When magnesium metasilicate post-perovskite (under 1.5 GPa pressure) is calculated with HSE06+BSE, the reflectance at 589 nm is 8.728 % and the RI at 589 nm is 1.839. When MgSiO3 (enstatite) at ambient pressure is measured, the refractive index is 1.66 (at 589 nm, single listed value).
When CV2 (Pbcn) is calculated with r2SCAN+rVV10, the reflectance at 589 nm is 57.41 %, the RI at 589 nm is 3.675, the k at 589 nm is 3.558, the RI at 193 nm is 2.055 and the k at 193 nm is 2.816.
We ran r²SCAN on NbCo2Sb (Fm-3m) and found that its reflectance at 589 nm is 53.82 %, its RI at 589 nm is 5.559, its k at 589 nm is 2.266, its RI at 193 nm is 2.135 and its k at 193 nm is 2.311.
We ran BLYP on pyrite-type zinc peroxide and found that its reflectance at 589 nm is 13.06 %, its RI at 589 nm is 2.132, its k at 589 nm is 0.000, its RI at 193 nm is 2.133 and its k at 193 nm is 0.570.